Q: What does DFT (r2SCAN) give for an O atom (bonded to 3 In and 1 Ga; 2.90 Å from the defect) at interstitial H (charge -1; as H on metal; nearest metals In at 1.8 Å, Ga at 2.7 Å, In at 2.8 Å, Ga at 2.9 Å and Ga at 3.1 Å) in a-InGaO (In:Ga = 1:1) (remark: such values missed their lab check; a learned potential made the glass; usually not the lowest form at this charge)?
A: The ¹⁷O quadrupole coupling C_Q (eQV_zz/h) is -2.42 MHz and the quadrupolar asymmetry is 0.13.

Task: estimate the hybrid DFT (HSE06) result for V_O with added N near the a-Al2O3/a-InGaZn4O7 interface (1.9 Å into the amorphous Al2O3 from interface 1) (remark: one site in one model; a metastable level; includes a wider rearrangement of the stack; its depth differs with its charge; this method missed its lab check).
Answer: ε(+3/+2) − E_VBM, a-InGaZn4O7 2.28 eV and ε(+2/+1) − E_VBM, a-InGaZn4O7 1.55 eV

Task: estimate the transition-state theory on optB88-vdW//r²SCAN+rVV10 result for the reaction GeCl4 → GeCl3* + Cl* (opening one of the surface's Si-Si bonds) on Si(100)-2×1:H, with a single H on every dimer atom (1.18 nm² cell, gas at 10 Pa) (remark: r2SCAN+rVV10 missed its lab check on sticking probabilities; from a constrained structure, not a true saddle; with estimated vibrations).
Answer: log₁₀ of the net reaction rate per surface site (s⁻¹) at 150 °C, side reactions ignored -12.4, log₁₀ of the net reaction rate per surface site (s⁻¹) at 250 °C, side reactions ignored -9.9, log₁₀ of the net reaction rate per surface site (s⁻¹) at 350 °C, side reactions ignored -8.2 and log₁₀ of the net reaction rate per surface site (s⁻¹) at 450 °C, side reactions ignored -7.0

Q: What does rev-vdW-DF2 give for the reaction TiCl4* + H* → TiCl3* + HCl* on Si/Ti-terminated C54-TiSi2(131) (axes a < b < c) (remark: this method missed its lab check; only an estimate, as no saddle converged; a reactant or product has no intact minimum)?
A: The Ea relative to separately adsorbed reactants is 1.16 eV.

Task: estimate the ωB97M-V//r²SCAN+rVV10 result for AsH3 adsorbed on Si0.5Ge0.5(100)-(2×1), with one H on each dimer atom (coverage 0.82 per nm², intact) (remark: not checked against measurements; one random arrangement of the alloy).
Answer: adsorption energy, negative when adsorption is favourable -0.26 eV

Task: estimate the hybrid DFT (HSE06) result for interstitial Ti in MgO (space group Fm-3m) (remark: a lower state may be missing; a further charge may be stable; this method missed its lab check).
Answer: lowest stable net charge 0.00 e

Q: What does r²SCAN with a full core hole give for an O atom (neighbours Zn at 1.84 Å (which has 4 O), In at 2.04 Å (5 O), In at 2.05 Å (5 O)) in InGaZnO4 in a low-density amorphous state at 4.75 g/cm³ (defect-free, quenched sample 1, 1 eV broadening, energy scale calibrated to ZnO's measured peak) (remark: such values missed their lab check; a learned potential made the glass)?
A: The 5th peak energy in O K-XANES (of 5 peaks) is 545.6 eV.

Q: What does r²SCAN+rVV10 give for a surface Al atom (bonded to 6 Ni and 3 Al, and to Cl of the adsorbate; 0.1 Å above the adsorbate-free surface's top heavy atom; one of 4 alike) beside intact adsorbed HfCl4 on bare NiAl(110) surface (coverage 1.08 per nm²)?
A: The minimum Al–Ni bond length is 2.48 angstrom, the longest Al-Ni bond distance is 2.63 angstrom, the smallest bond length d(Al–Al) is 2.87 angstrom, the length of the longest aluminum–aluminum bond is 3.00 angstrom and the Al(surface)-Cl(adsorbate) bond distance is 2.60 angstrom.